{"formula": "amorphous In-Ga-Zn oxide (In:Ga:Zn = 4:2:3)", "case": "O atom (bonded to 2 In, 1 Ga and 1 Zn; 2.85 Å from the defect) at an O vacancy holding one H (charge +1; as H on metal; the missing O was bonded to 1 In, 1 Ga and 2 Zn; nearest metals Ga at 1.7 Å, Zn at 2.1 Å, In at 2.5 Å, Zn at 2.8 Å and Zn at 3.5 Å)", "xc": "r²SCAN", "remark": "such values missed their lab check; a learned potential made the glass; the sign means little, as η is near 1", "¹⁷O quadrupolar coupling constant C_Q [MHz]": 2.91, "quadrupolar asymmetry parameter ηQ": 0.99}
{"formula": "bare amorphous InGaZnO4 substrate", "case": "N atom (bonded to 2 C and Zr, and to Zn of the surface) of intact adsorbed ZrCp(NMe2)3, coverage = 0.86/nm2", "xc": "r²SCAN+rVV10", "remark": "one small patch, and a learned potential made the glass; at best metastable, as a reacted form is lower", "length of the shortest nitrogen–carbon bond [Å]": 1.47, "d_max(N–C) [Å]": 1.48, "bond distance R(N–Zr) [Å]": 2.27, "d(N–Zn_surf) [Å]": 2.06, "perpendicular height above the outermost heavy atom of the adsorbate-free substrate [Å]": 0.5}
{"formula": "the reaction Al(Me-amd)Cl2* → Al(Me-amd)Cl* + Cl* on Al/Sc-terminated Al3Sc(111)", "case": "Me-amd: N,N'-dimethylacetamidinate", "xc": "rev-vdW-DF2", "remark": "an earlier saddle may be higher", "Al-Cl separation at the saddle point for the dissociating bond [Å]": 3.21, "imaginary frequency of the transition state (magnitude, rigid slab) [cm⁻¹]": 27, "total net Bader charge of the adsorbed species in the TS geometry [e]": -0.81}
{"formula": "near-interface O vacancy at Al2O3 on cation-terminated In0.5Ga0.5As(001)", "case": "2.0 Å into the amorphous Al2O3 from interface 1, the upper cation-terminated (001) face of In0.5Ga0.5As against Al2O3, total charge +1, reaction: H in the O vacancy → the vacancy + H on a nearby anion", "xc": "HISS + transition-state theory with a kT/h prefactor", "remark": "one path at one site in one model; the reactants have a lower arrangement; not checked against measurements", "log10(k_forward [s⁻¹]), ZPE included, at 125 °C": 4.6, "log10(k_forward [s⁻¹]), ZPE included, at 400 °C": 8.2}
{"formula": "Ni3Si", "sg": "Pm-3m", "xc": "RPBE", "remark": "not checked against measurements", "ρ₀ × λ, isotropic constant electron mean free path [×10⁻¹⁶ Ω m²]": 27.4}
{"formula": "Ru(0001)-(2×2) with 0.25 ML of O in hcp sites", "case": "C atom (bonded to 3 H and N; C-N 1.46 Å; one of 4 alike) of intact adsorbed HfCp(NMe2)3, coverage = 0.99/nm2", "xc": "r²SCAN+rVV10", "length of the shortest carbon–hydrogen bond [Å]": 1.09, "d_max(C–H) [Å]": 1.10, "perpendicular height above the outermost heavy atom of the adsorbate-free substrate [Å]": 2.6}
{"formula": "a-Al2O3 (7.2 OH/nm²)", "case": "reaction [C3H4F3S]* + MoO2Cl2 → Cl* + [C3H4F3S]MoO2Cl at a full inhibitor layer of CF3C2H4SH (bound by CF3C2H4SH + OH* → C3H4SF3* + H2O; 2.7 per nm²), 1.11 nm² periodic slab model", "xc": "ωB97M-V//r²SCAN+rVV10", "remark": "not checked against measurements; one patch of a glass that a learned potential made; the slab has a lower form", "reaction energy including product desorption, relative to the separated reactants [eV]": 0.08}
{"formula": "Mo(110)-(2×1) with 0.5 ML of O in threefold hollow sites", "case": "surface Mo atom (bonded to O, H and 10 Mo; 1.2 Å below the adsorbate-free surface's top heavy atom; one of 2 alike) beside reacted SiH3(NiPr2) (split into C6H16NSi (on O) and H (on Mo)), coverage = 0.89/nm2", "xc": "r²SCAN on r²SCAN+rVV10 geometries", "remark": "other products may be lower", "Bader effective charge of molybdenum in the ground state [e]": 0.46, "Bader charge on Mo in the core-hole state, including the charge of the hole [e]": 0.02}
{"formula": "shorted SrRuO3(001)/PbTiO3(001)/SrRuO3(001) MFM stack (tetragonal P4mm ferroelectric, RuO2 electrode termination)", "case": "17 cation planes thick, ending in PbO, cubic perovskite SrRuO3 strained to fit the film, abrupt single-domain model, with Ba in place of all the outermost cations at its top interface, polarized toward the top interface", "xc": "spin-polarized r²SCAN+rVV10 on geometries relaxed without spin", "remark": "the same calculation in HSE06 missed its lab check; carriers spilled into the film in r2SCAN+rVV10, so barriers and fields reflect a pinned band edge, not the interface", "Schottky barrier for electrons ΦBn (P away from the contact) [eV]": 1.10, "Φn (P pointing toward the interface) [eV]": -0.22, "hole barrier height for polarization directed away from the interface [eV]": 0.84, "hole Schottky barrier height with polarization pointing toward the interface [eV]": 2.15}
{"formula": "amorphous In-Ga-Zn-O (In:Ga:Zn = 1:4:1)", "case": "O atom (bonded to 1 In, 2 Ga and 1 Zn; to 1 In and 2 Ga without the defect; 3.51 Å from the defect) at interstitial H (charge -1; as a hydroxyl; nearest metals Ga at 2.4 Å, Ga at 2.5 Å, In at 2.6 Å, Ga at 2.7 Å and In at 2.9 Å)", "xc": "LAK on r²SCAN geometries", "remark": "such values missed their lab check; a learned potential made the glass; metals trap two of the electrons, and in HSE06 such forms are almost never as stable as charge +1; includes a lasting rearrangement of the glass", "¹⁷O quadrupolar coupling constant C_Q [MHz]": 3.18}
{"formula": "CuAl2", "sg": "I4/mcm", "case": "S interstitial migration", "xc": "RPBE on rescaled r²SCAN geometries", "remark": "not checked against measurements", "diffusion barrier along [001] without ZPE correction [eV]": 0.99, "diffusion barrier along [001] with r2SCAN zero-point correction [eV]": 0.96}
{"formula": "a-HfO2 (6.7 OH/nm²)", "case": "reaction O-H* + Hf(NMe2)4 → O-Hf(NMe2)3* + HNMe2 (Hf(NMe2)4 = tetrakis(dimethylamido)hafnium) at a full inhibitor layer of (dimethylamino)trimethylsilane (bound by SiMe3(NMe2) + H* → SiC3H9* + C2H7N; 2.5 per nm²), 10 Pa gas pressure, 1.19 nm² cell", "xc": "transition-state theory on optB88-vdW//r²SCAN+rVV10", "remark": "not checked against measurements; a surface atom is drawn up, over an unknown barrier; one patch of a glass that a learned potential made; the top may be a constrained point on the way into the layer; with estimated vibrations", "log10 of the net turnover frequency in s⁻¹ at 150 °C, neglecting competing reactions": -10.2, "log10 of the net turnover frequency in s⁻¹ at 250 °C, neglecting competing reactions": -9.3, "log10 of the net turnover frequency in s⁻¹ at 350 °C, neglecting competing reactions": -8.7}
{"formula": "B impurity in a Σ7 [-111](321) symmetric tilt boundary of FCC Rh", "case": "number of solute atoms per unit GB area = 1.23 nm⁻²", "xc": "r²SCAN", "remark": "this method missed its lab check", "strongest-binding-site segregation energy, relative to the most stable site in bulk Rh (negative if bound) [eV]": -1.07}
{"formula": "Y-doped polar orthorhombic (Pca2_1) HfO2 with Y on 6.25% of cation sites, compensating vacancies on 1.56% and uncompensated vacancies on 3.12% of the O sites", "case": "stress-free, single Hf30Y2O61 special quasirandom structure, collective polarization reversal through the Pbcm intermediate with oxygen crossing the cation planes", "xc": "LDA", "remark": "the same calculation in r2SCAN+rVV10 missed its lab check; an electronic state is unsure; real films switch at far lower fields", "homogeneous-switching coercive field from the path's steepest slope, forward [MV/cm]": 17.7, "Ec,int from the path's maximum slope, backward direction [MV/cm]": 16.2}
{"formula": "B-doped 4H-SiC (P6₃mc, 0.781% of C sites substituted, 3.8×10²⁰ cm⁻³)", "case": "uncharged dopants in a regular array, each on a quasi-cubic site next to 4 silicon atoms, r2SCAN lattice as before doping, 3m symmetry at the dopant, SOC ignored", "xc": "TASK on r²SCAN geometries", "remark": "not checked against measurements; another form is close in energy, and other methods may prefer it; its carriers are neither clearly free nor bound; the valence band edge is ill-defined", "majority-spin VB edge shift (doped − undoped), lowest split level [eV]": -0.097, "majority-spin VB edge spectral weight in the lowest split component [%]": 41, "shift of the second-lowest majority-spin VBM-derived level upon doping [eV]": 0.156, "share of the valence-band-edge spectral weight in its second-lowest split component (majority spin) [%]": 54}
{"formula": "clean TiN(100)", "case": "dicarbonyl(methylcyclopentadienyl)(nitrosyl)molybdenum adsorbed on a full inhibitor layer of butanethiol (bound by BuSH → C4H9S* + ½ H2; 5.6 per nm²), less one molecule per cell,, 1.78 nm² periodic slab model", "xc": "optB88-vdW//r²SCAN+rVV10", "remark": "not checked against measurements; the reference layer relaxed to a lower form", "non-dissociative adsorption energy (negative if bound) [eV]": -0.75}
{"formula": "2H-MoS2", "case": "nearest-neighbor F_S–C_S pair, 2H polytype, at the measured lattice, charge -1, atom: C with 3 Mo at 1.94 to 1.99 Å and 1 F at 2.51 Å, part of the defect", "xc": "PBEsol ΔSCF on r²SCAN geometries", "remark": "such values missed their lab check", "C 1s BE shift referenced to the carbon-on-sulfur defect with charge -2 [eV]": 0.73}
{"formula": "fluorinated anatase TiO2(101), with 5.2 terminal F and 5.2 bridging F per nm²", "case": "etch step *TiF2 + *O + HF(g) + H2O(g) → *TiF2-F + *O-H + H2O(g) (HF splitting its H-F bond over TiF2 and O, with H2O as the proton's relay), in-plane supercell area: 1.16 nm2", "xc": "rev-vdW-DF2//r²SCAN+rVV10", "remark": "not checked against measurements; the product is barely a minimum", "reaction energy before product desorption, relative to the separated reactants [eV]": -0.04, "desorption energy (E_des) of the gas-phase product [eV]": 0.67}
{"formula": "amorphous In-Ga-Zn-O (In:Ga:Zn = 5:1:3)", "case": "In atom (bonded to 5 O; to 6 O without the defect; 2.15 Å from the defect) at an O vacancy (charge 0; the missing O was bonded to 2 In, 1 Ga and 1 Zn; nearest metals Ga at 1.8 Å, In at 2.1 Å, In at 2.1 Å, Zn at 2.5 Å and Ga at 3.5 Å)", "xc": "HSE06 on r²SCAN geometries", "remark": "such values missed their lab check, which had only other elements; a learned potential made the glass", "¹¹⁵In C_Q [MHz]": -148}
{"formula": "W/o-Hf0.5Zr0.5O2/W stack in short circuit ((001)-oriented Pca2_1 film, (110)-oriented metal)", "case": "8 cation planes thick, ordered alloy, bcc W strained to fit the film, abrupt single-domain model, polarization counted from cubic fluorite, with W in place of all the outermost cations and 1 O added for each outermost cation at its top interface, at the bottom electrode", "xc": "RPBE on r²SCAN+rVV10 geometries", "remark": "the same calculation in r2SCAN+rVV10 missed its lab check; includes any change in the interface's bonding", "change in the interfacial barrier EC − EF on ferroelectric switching (P away from minus toward the electrode) [eV]": -0.41}
{"formula": "metathesis reaction SiCl4 + AlH(CH3)2 → SiHCl3 + Al(CH3)2Cl in the gas phase", "xc": "ωB97X-D3(BJ)", "reacting Si-Cl bond length in reactant 1 [Å]": 2.02, "Mayer bond order in reactant 1 of the Si–Cl bond involved in the reaction": 1.25, "Hirshfeld charge of Si in the first reactant [e]": 0.34, "reacting Al-H bond distance in reactant 2 [Å]": 1.59, "BO_Mayer(Al–H) of the reacting bond in reactant 2": 0.94, "Hirshfeld (stockholder) charge of aluminum in the second reactant [e]": 0.55}
{"formula": "adsorbed CH2NH2 on Si-terminated NbSi2(10-12)", "xc": "r²SCAN+rVV10//rev-vdW-DF2", "remark": "the same calculation in rev-vdW-DF2 missed its lab check", "formation energy relative to CH4(g), NH3(g) and H2(g) [eV]": 0.15}
{"formula": "native copper oxide modeled as Cu2O(100) with 5.6 bridging OH nm⁻²", "case": "reaction Hf(NMe2)4 → Hf(NMe2)3* + NMe2* (Hf(NMe2)4 = tetrakis(dimethylamido)hafnium) at a full inhibitor layer of 3-hexyne (bound by hexyne + H* → C6H11*; 2.8 per nm²), less one molecule per cell,, 1.43 nm² periodic slab model", "xc": "r²SCAN+rVV10", "remark": "not checked against measurements; a product has no bond to the surface, and might desorb", "reaction energy from the separated reactants to the adsorbed products [eV]": -0.80}
{"formula": "adsorbate-free Cu(111)", "case": "S atom (bonded to 3 Cu of the surface) of reacted COS (split into CO (on Cu) and S (on Cu)), coverage = 1.14/nm2", "xc": "r²SCAN+rVV10", "remark": "other products may be lower", "minimum adsorbate–substrate bond length d(S–Cu) [Å]": 2.20, "maximum S–Cu bond distance to the substrate [Å]": 2.22, "perpendicular height above the outermost heavy atom of the adsorbate-free substrate [Å]": 1.7}